DFT results

KCsFCl [P4/mmm, #123]
functional: PBEsol
remark: without LO-TO splitting
highest phonon wavenumber at q = 0 (without LO–TO splitting): 205 1/cm